Formula	Symmetry	Case	Functional	Remark	Result
thallium nickelate	Pnma	(121)-oriented surface, slab: large	RPBE	-	energy of oxygen adsorption with the revised Perdew–Burke–Ernzerhof (RPBE) functional 2.93 eV
TlCoRhO4	Pmmn	(010)-oriented surface	RPBE	relaxed again to a volume 9% larger than its try's	energy of oxygen adsorption with the revised Perdew–Burke–Ernzerhof (RPBE) functional 3.45 eV
Ac2Pd6Si	P4mm	(001) surface	RPBE	-	energy of oxygen adsorption with the revised Perdew–Burke–Ernzerhof (RPBE) functional -0.85 eV; E_ads of CO (RPBE) -1.17 eV; relative adsorption energy E_ad(O) − E_ad(CO) at the RPBE level 0.32 eV
delta-AuSn	-	(10-10)-oriented surface	RPBE	relaxed again to a volume 9% larger than its try's	energy of oxygen adsorption with the revised Perdew–Burke–Ernzerhof (RPBE) functional 0.91 eV; E_ads of OOH (RPBE) 3.44 eV; relative adsorption energy E_ad(O) − E_ad(OOH) at the RPBE level -2.53 eV
Tm2Re3Si4	P2_1/c	(100)-oriented surface	RPBE	-	energy of oxygen adsorption with the revised Perdew–Burke–Ernzerhof (RPBE) functional -2.08 eV; energy of carbon adsorption with the revised Perdew–Burke–Ernzerhof (RPBE) functional 2.16 eV; ΔE_C* − ΔE_O* (RPBE) 4.24 eV
SrRhGe3	I4mm	(100)-oriented surface	RPBE	-	energy of oxygen adsorption with the revised Perdew–Burke–Ernzerhof (RPBE) functional -0.72 eV; E_ads of CO (RPBE) -1.36 eV; relative adsorption energy E_ad(O) − E_ad(CO) at the RPBE level 0.64 eV
FeNi15Cu4	P4/n	(001)-oriented surface	RPBE	-	energy of oxygen adsorption with the revised Perdew–Burke–Ernzerhof (RPBE) functional 0.34 eV; E_ads of CO (RPBE) -1.08 eV; relative adsorption energy E_ad(O) − E_ad(CO) at the RPBE level 1.42 eV
Ni30OsSi9	Cm	(211)-oriented surface	RPBE	-	energy of oxygen adsorption with the revised Perdew–Burke–Ernzerhof (RPBE) functional 0.05 eV; energy of nitrogen adsorption with the revised Perdew–Burke–Ernzerhof (RPBE) functional -0.35 eV; ΔE_N* − ΔE_O* (RPBE) -0.40 eV